First-principles data

r2SCAN predicts that a (11-21)-oriented surface of CrB2 in P63/mmc, hexagonal (no spin) has a WF of 4.2 eV. In experiments on CrB2 (P6/mmm), the work function is 3.2 eV (298 K). r²SCAN+rVV10 predicts that LiIn3GaP3TeS in P2, monoclinic has a κ_L along a at 300 K (BTE, r2SCAN) of 10.80 W/mK, a b-axis lattice thermal conductivity at 300 K from the Boltzmann transport equation with r2SCAN of 9.85 W/mK, a c-axis κ_lat at 300 K from first-principles Boltzmann transport (r²SCAN) of 4.00 W/mK, a phonon mean free path at 50% cumulative lattice thermal conductivity at 300 K (BTE, r2SCAN) of 140.4 nm, an isotope-pure κ_ph at T = 300 K, averaged over directions (BTE, r2SCAN) of 8.42 W/mK and a four-phonon contribution to the total scattering rate of heat-carrying phonons at 300 K (BTE, r2SCAN) of 15.5 %. HSE06 predicts that HgGaAlGeAs4 in P-421m, tetragonal has a theoretical E_g (direct) of 0.86 eV. r2SCAN predicts that PbCu3Ti2O7 in P63/mcm has a largest local moment of 0.24 Bohr magnetons, a magnetisation μ_0M of 0.07 T and an energy change from FM to the most stable non-FM ordering of 12 meV per magnetic atom. r2SCAN predicts that Li3TaO4 in P2/c, monoclinic has a density of 5.92 g/cc, a formation energy ΔE_cp relative to the most competing phases of -23 meV atom⁻¹ and a cohesive energy of the solid of 5.71 eV per atom. r²SCAN+rVV10 gives NbTeCl3OF4 in Cm, monoclinic a V/N of 18 Å³/atom. r²SCAN+U predicts that LaNi3O6 in C2/m, monoclinic has a largest local moment of 0.99 Bohr magnetons, a magnetisation μ_0M of 0.00 T and an energy change from FM to the most stable non-FM ordering of -4 meV per magnetic atom. anisotropic Eliashberg theory in PBEsol gives In3O in P-3m1, trigonal a critical temperature within the anisotropic Migdal–Eliashberg formalism of 5.2 K. HSE06 predicts that RbSn3Sb3 in Pnma, orthorhombic has a theoretical E_gap of 0.9 eV. r²SCAN+rVV10 gives the (103) surface of Mg6GeSb in P4/nmm a surface energy per unit area of 0.7 J/m2. r²SCAN+rVV10 gives NF3 in R3m a theoretical E_gap of 7.3 eV. r2SCAN predicts that La3SbO3 in Pnma, orthorhombic has a magnetic moment of 0.0 μB per atom. r2SCAN predicts that Sn3GeO8 in Cmmm has a formation energy of -1.8 eV per atom. HSE06 predicts that Al2O3 in Pnnm has a theoretical E_g (direct) of 6.10 eV. Measurements on Al2O3 (α, R-3c) find a band gap of 8.8 eV (300 K). strained cells' levels (r²SCAN, without spin-orbit coupling) predicts that KTl3Te2SeS in P21, monoclinic (temperature: 300, bands: hse06, carriers: electrons, doping: 19) has a deformation potential constant E_1 for electrons of 0.7 eV. r2SCAN predicts that Mg3CdS4 in P-43m, cubic has a V/N of 23 Å³/atom. r2SCAN predicts that a (11-21)-oriented surface of GdNb3O6 in P6322, hexagonal (remark: may be polar) has a surface energy per unit area of 1.9 J/m2. r2SCAN gives inverse spinel MgGa2O4 in P4122, tetragonal a V/N of 10 Å³/atom. a thermal average over PBEsol's bands (fitted to HSE06's) predicts that GeBr2 in P21/m, monoclinic (carriers: electrons) has an n-type conductivity effective mass from HSE06 bands of 0.275 m0. r2SCAN gives the (110) surface of NaBaNb2O6 in Fm-3m a WF of 3.1 eV. r2SCAN predicts that Ti3Ru3AsP2 in P-6 has a r2SCAN pairing gap variation over the Fermi surface, with spin-orbit correction if any of 31 %, a r2SCAN London penetration depth λ_L in the clean limit, including any SOC correction of 112 nm, a clean-limit coherence length (r2SCAN, with any SOC correction) of 10 nm, a λ⟨ω²⟩ (r2SCAN, with any SOC correction) of 372 meV² and a r2SCAN logarithmically averaged phonon energy ħω_log, with the spin-orbit coupling correction if any of 12.3 meV. r2SCAN predicts that Ti2WB4 in Imm2, orthorhombic has a theoretical E_gap of 0.0 eV. r2SCAN gives InGaSb2 in I-42d, tetragonal a V/N of 32 Å³/atom. Boltzmann equation in r²SCAN predicts that AcN in P63mc, hexagonal (temperature: 300) has a κ_l,avg (300 K, phonon BTE, r2SCAN) of 26.39 W/mK, a minimum over directions of the lattice thermal conductivity κ_l at 300 K from r2SCAN Boltzmann transport of 23.77 W/mK, a κ_L anisotropy (max/min) at 300 K from the r²SCAN phonon BTE of 1.33, a mean phonon Γ/ω at 300 K (r2SCAN BTE) of 0.70 % and a fraction of the phonon thermal conductivity carried by interband tunneling at 300 K (r2SCAN BTE) of 0.00 %. HSE06 gives Al2S3 in R-3c, rhombohedral a theoretical E_g (direct) of 3.72 eV and a density of 2.91 g/cc. In the lab, it shows a density of 2.36 g/cm³ (γ). In the lab, Al2S3 (α, P61) shows a band gap of 4.1 eV (300 K). r2SCAN gives Ca3Al2C2O2 in R-3m, rhombohedral (temperature: 300, grain: 20) a c-axis κ_lat at 300 K from first-principles Boltzmann transport (r²SCAN) of 10.74 W/mK. r2SCAN gives MoSi12As6 in R-3 a compression modulus of 54 GPa. r2SCAN predicts that Ba2AgReN4 in P21/m has a V/N of 18 Å³/atom. r2SCAN predicts that BP in P63mc, hexagonal has an optical dielectric constant calculated with r2SCAN of 8.82. In the lab, BP (zincblende, F-43m) shows an electronic permittivity of 8.6. perturbation theory (r²SCAN) predicts that NaCu3TiSe4 in Cm, monoclinic has an ε_∞ used in AMSET of 7.5. r²SCAN+rVV10 gives a (001)-oriented surface of Cd2Sn2SbP3 in C2, monoclinic (remark: may be polar) a surface energy per unit area of 0.8 J/m2. r2SCAN predicts that Ti3InC2 MAX phase (spin-orbit: if heavy) has an electron-phonon resistivity at 300 K along the direction of highest conductivity of 10.68 μΩ-cm, a maximum-to-minimum directional resistivity ratio of 3.92, an electrical resistivity due to phonon scattering at 77 K in the Ziman approximation, using r2SCAN with any correction for spin-orbit interaction of 1.28 μΩ-cm, a temperature coefficient of the phonon-limited resistivity at 300 K (r2SCAN, with any spin-orbit correction) of 0.441 % per K, a Drude relaxation time at 300 K (r2SCAN, with any spin-orbit correction) of 28.6 fs and a plasma frequency ω_p (r²SCAN, with any spin-orbit correction) of 3.47 eV.